{"compound": "AuAgV4S8", "space_group": "Cm", "method": "LDA", "remark": "doubtful: it includes the strain energy of another functional's geometry", "ΔEf [eV atom⁻¹]": -0.9}
{"compound": "rock salt ZrN", "space_group": "Fm-3m", "system": "Se_N, substituted fraction x = 1/27", "method": "r²SCAN", "lattice constant a [Å]": 4.624, "doped-site bond distance d_avg, averaged over the 6 nearest neighbours [Å]": 2.549, "ΔV/V (per-atom volumes) [%]": 2.484}
{"compound": "YAu2Al2", "space_group": "I4/mmm", "system": "neutral O interstitial, 25-atom cell", "method": "r²SCAN", "density of states N(E) averaged over approximately EF ± 0.4 eV [states/eV per atom]": 0.418}
{"compound": "ordered BeGeP0.5As1.5", "space_group": "C2", "system": "Sn_Ge, substituted fraction x = 1/8", "method": "BLYP", "remark": "doubtful: it includes the strain energy of another functional's geometry", "ΔE_sub [eV]": 0.2}
{"compound": "CoLa4Te2 (100)", "space_group": "I4/mmm", "system": "4.8 Å thick film", "method": "HSE06", "density of states N(E) averaged over approximately EF ± 0.2 eV [states/eV per atom]": 0.875}
{"compound": "Sn2GeTe4", "space_group": "P-1", "system": "V_Te (q = 0) (5-fold site), 35-atom supercell", "method": "r²SCAN", "density of states N(E) averaged over approximately EF ± 0.4 eV [states/eV per atom]": 0.367}
{"compound": "NiZnYGe2 (100)", "space_group": "I-4m2", "system": "4.0 Å thick film", "method": "LDA", "E_vac − EF [eV]": 4.3}
{"compound": "Al3Pt3ZrHf2", "space_group": "Amm2", "method": "LDA (VWN)", "remark": "doubtful: the cells may differ in a second way, such as a distortion that only some of them made, so their differences needn't come from the stated change", "density of states N(E) averaged over approximately EF ± 0.4 eV [states/eV per atom]": 0.607}
{"compound": "SnPtLu (10-10)", "space_group": "P-62m", "system": "6.4 Å thick film", "method": "r2SCAN+SOC", "density of states N(E) averaged over approximately EF ± 0.2 eV [states/eV per atom]": 0.575}
{"compound": "Cu5AgPt4 (101)", "space_group": "P4/mmm", "system": "10.8 Å thick film", "method": "EAM (force field)", "surface energy γ [J m-2]": 2.2}
{"compound": "ordered Rb0.2Na0.8I (010)", "space_group": "C2/m", "system": "4.6 Å thick film", "method": "LDA", "remark": "doubtful: it includes the strain energy of another functional's geometry", "surface energy γ [J m-2]": 0.2}
{"compound": "LaBa5O6", "space_group": "C2/m", "system": "V_O (q = 0) (site 1 of 2), relative to the pure elements, supercell of 36 atoms", "method": "HSE06", "remark": "doubtful: it includes the strain energy of another functional's geometry", "E_f [eV]": 6.3}
{"compound": "Rh2TiSi", "space_group": "I4/mmm", "system": "V_Si (q = 0), 32-atom supercell", "method": "HSE06", "density of states N(E) averaged over approximately EF ± 0.4 eV [states/eV per atom]": 0.265}
{"compound": "Sc5Si2Bi", "space_group": "Fmmm", "system": "V_Bi (q = 0), 32-atom supercell", "method": "r²SCAN", "average displacement of first-nearest-neighbor atoms away from the defect site [Å]": -0.024, "maximum host-atom displacement Δr_max [Å]": 0.043}
{"compound": "Ra2Si", "space_group": "Fm-3m", "method": "HSE12s", "remark": "doubtful: the gap is so narrow that the bands may be crossed or inverted", "theoretical lowest direct bandgap [eV]": 0.314}
{"compound": "PtLa4SeS2", "space_group": "P2/m", "system": "Br_S (site 1 of 2), substituted fraction x = 1/8", "method": "r²SCAN", "density of states N(E) averaged over approximately EF ± 0.4 eV [states/eV per atom]": 0.645}